[rev-vdW-DF2] subsurface F interstitial at the Si-terminated NiSi2(111) surface, 2.0 F atoms/nm², most stable site up to 2.58 Å deep: largest atomic displacement in the host lattice = 0.17 Å, E_strain(host) = 0.34 eV
[rev-vdW-DF2] one Au atom on free-standing monolayer 1H-NbS2 with two S vacancies, one in each face and as close as they can be (remark: the same calculation in r2SCAN+rVV10 missed its lab check): maximum binding energy over all sites, relative to the free atom (positive = bound) = 4.03 eV, relative energy of the permeation transition state (reference: isolated atom) = -2.67 eV, energy of the Au atom at its global minimum site, bulk Au as reference = -0.66 eV, energy relative to bulk Au at the transition state for passing through = 0.70 eV, most favorable site energy, adatom on the perfect sheet as reference = -2.02 eV, energy change from an adatom on the pristine sheet to the transition state for crossing the sheet = -0.66 eV